Computed values

compound & symmetry & system & method & remark & result & observed \\
\hline
rhombohedral tetraaluminium tricarbide & - & (0001)-plane biaxial strain: -1.5% & PW91 & - & calculated energy band gap 1.3 eV & unstrained Al4C3 (R-3m): band gap 3.0 eV (approximate value) \\
TaV2NbSi4 & Pmmm & - & DFT-PBE & - & density of electronic states g(E) within roughly 0.2 eV on either side of the Fermi level 0.623 states/eV per atom & - \\
1T-SnSe2 & P-3m1 & +1.8% shear strain between [1-100] and [0001] & r2SCAN+D3(BJ) & doubtful & orientationally averaged effective hole mass (harmonic average) 0.948 m_e & - \\
ordered WS$_{1.5}$Te$_{0.5}$ & P3m1, no. 156 & [1$\bar{1}$00] axis strained uniaxially by -3.6% & PBE+D3(BJ) & - & unit cell dimension a 3.153 angstrom; c 12.58 angstrom; mass per unit volume 8.872 g/cm³; mean distance to the closest neighbouring atom 2.440 angstrom; smallest first-neighbour distance of tungsten 2.382 angstrom; maximum first-shell bond length around tungsten 2.714 angstrom & - \\
HfGeSiS6 & P2 & - & WC & doubtful: it includes the strain energy of another functional's geometry & E$_{form}$ -0.5 eV/atom & - \\
MgCdZnS$_{3}$ & P3m1, no. 156 & (0001)-plane biaxial strain: -1.2% & r2SCAN+D3(BJ) & - & calculated energy band gap 2.1 eV & - \\
ordered PtSi$_{0.25}$Ge$_{0.75}$ & Pm, no. 6 & - & DFT-PBE & - & mass per unit volume 12.91 g/cm³; mean distance to the closest neighbouring atom 2.486 angstrom; unit cell dimension a 5.800 angstrom; b lattice parameter 3.715 angstrom; c 6.128 angstrom; interaxial angle β in the conventional cell 90.20 deg & - \\
cubic PbTiO3 & Pm-3m & - & DFT-HSE06 & - & calculated smallest valence-to-conduction band gap at the same k-point 2.666 eV & - \\
ordered Ga$_{0.5}$Al$_{0.5}$N & P3m1, no. 156 & - & DFT-PBEsol & - & orientationally averaged effective hole mass (harmonic average) 0.605 m_e & - \\
L12 Ni$_{3}$Fe & - & - & DFT-PBE & - & unit cell dimension a 3.544 angstrom; mass per unit volume 8.654 g/cm³; mean distance to the closest neighbouring atom 2.506 angstrom & a = 3.55 Å (cP4) \\
wurtzite indium monoarsenide & P6$_{3}$mc, no. 186 & - & DFT-PBE & - & lowest optical phonon frequency at Γ (imaginary shown as negative) 39.63 1/cm & - \\
Cu$_{2}$GaInO$_{4}$ & P$\bar{3}$m1, no. 164 & - & DFT-r2SCAN & - & cell volume per atom 12 Å3/atom & - \\
Y$_{3}$Ni$_{4}$Ge$_{6}$ & P2$_{1}$/m, no. 11 & - & DFT-PBE & - & cell volume per atom 17 Å3/atom & - \\
Ga$_{3}$Al$_{3}$P$_{5}$As & P3m1, no. 156 & (0001)-plane biaxial strain: +0.5% & RPBE & - & calculated smallest valence-to-conduction band gap at the same k-point 1.299 eV & - \\
WMoS$_{3}$Te & P2$_{1}$/m, no. 11 & - & DFT-r2SCAN & - & orientationally averaged effective hole mass (harmonic average) 0.980 m_e & - \\
ordered W$_{0.5}$Mo$_{0.5}$Te$_{2}$ & Pmmn, no. 59 & [001] axis strained uniaxially by +1.5% & r2SCAN+rVV10 & - & calculated smallest valence-to-conduction band gap at the same k-point 0.943 eV & - \\